crystal; symmetry; theory; energy of mixing from Be2GeSiP4 and Be2GeSiAs4 in the I-4 structure [meV/atom]
ordered BeGe0.5Si0.5As0.5P1.5; P1; HSE06 hybrid DFT; 3.850